Computed values

formula	symmetry	system	theory	remark	result	measured
L12 Ni₃Ge	-	Bi substitutional on Ge, 1-in-8 replacement	DFT-LDA	-	average DOS within approximately ±0.4 eV of the Fermi level 0.654 states/eV per atom	-
alpha-NiMoO4	C2/m	-	vdW-DF2	doubtful: it includes the strain energy of another functional's geometry	ΔH_f -1.83 eV atom⁻¹	formation enthalpy -251.3 kcal/mol, or -1.816 eV/atom (298 K)